Computed values

r2SCAN gives titanium (P6_3/mmc) (under uniaxial tension along [0001], all other stress components relaxed) (remark: not checked against measurements; in r2SCAN the structure is unstable, or nearly so, even before it's strained; another distortion may set in much earlier; sensitive to the electronic smearing; earlier instabilities weren't tested) an engineering tensile strain at the peak stress of 42.5 %. RPBE predicts that TiSi2 (Fddd) (C54 structure, axes b < a < c, in tension along [101], other stresses relaxed) (remark: not checked against measurements) has an engineering tensile strain at the peak stress of 15 %. PBEsol gives AlN (P63mc) (wurtzite structure, in tension along [10-10], other stresses relaxed) (remark: not checked against measurements; the crystal gives way abruptly) an engineering tensile strain at the peak stress of 14.4 %. r2SCAN predicts that molybdenum disilicide (I4/mmm) (C11b structure, uniaxial tension along [101], all other stress components relaxed) (remark: not checked against measurements; in r2SCAN an instability sets in before the peak) has an engineering tensile strain at the peak stress of 15 %. PBEsol predicts that germanium telluride (R3m) (polar rhombohedral structure, in tension along [0001], other stresses relaxed) (remark: not checked against measurements; the functionals may not fail in the same way) has an engineering tensile strain at the peak stress of 15 %. r2SCAN predicts that AlAs (F-43m) (in tension along [100], other stresses relaxed) (remark: not checked against measurements) has an engineering tensile strain at the peak stress of 35 %. r2SCAN gives alumina (R-3c) (corundum-type, [10-10] tensile loading, remaining stresses kept at zero) (remark: not checked against measurements) an engineering tensile strain at the peak stress of 10.8 %. RPBE gives tantalum nitride (Fm-3m) (under uniaxial tension along [100], all other stress components relaxed) (remark: not checked against measurements; in r2SCAN the structure is unstable, or nearly so, even before it's strained; earlier instabilities weren't tested) an engineering tensile strain at the peak stress of 11.3 %. RPBE gives boron arsenide (F-43m) (under uniaxial tension along [110], all other stress components relaxed) (remark: not checked against measurements) an engineering tensile strain at the peak stress of 22.5 %. r2SCAN gives tantalum (Im-3m) (under uniaxial tension along [111], all other stress components relaxed) (remark: not checked against measurements; the structure may change to another form before the highest stress; in r2SCAN an instability sets in before the peak) an engineering tensile strain at the peak stress of 37.5 %. PBEsol predicts that PtAl2 (Fm-3m) (fluorite-type structure, in tension along [110], other stresses relaxed) (remark: not checked against measurements; in r2SCAN an instability sets in before the peak; the crystal gives way abruptly) has an engineering tensile strain at the peak stress of 18.8 %. r2SCAN gives molybdenum (Im-3m) (under uniaxial tension along [211], all other stress components relaxed) (remark: not checked against measurements) an engineering tensile strain at the peak stress of 20 %.